DFT results

| Formula | Case | Functional | Remark | Binding energy (positive if bound) relative to interstitial H 4.9 Å into the amorphous InGa3Zn2O8, Fermi level at the VBM of amorphous InGa3Zn2O8 [eV] | H dissociation energy to interstitial H 4.9 Å into a-InGa3Zn2O8, EF at mid-gap of a-InGa3Zn2O8 [eV] | Binding energy versus interstitial H 4.9 Å into amorphous InGa3Zn2O8, positive if bound, n-type limit with EF at the a-InGa3Zn2O8 CBM [eV] |
|---|---|---|---|---|---|---|
| an O vacancy with added H near the interface of amorphous HfO2 on amorphous InGa3Zn2O8 | 0.7 Å into the amorphous InGa3Zn2O8 from interface 2 | r²SCAN | one site in one model; a lower structure may be missing; the passivant doesn't stay bonded at the defect; a nearby site is lower; a lower state of another sort isn't counted; includes a wider rearrangement of the stack; its depth differs with its charge; not checked against measurements | -0.59 | -0.59 | -0.59 |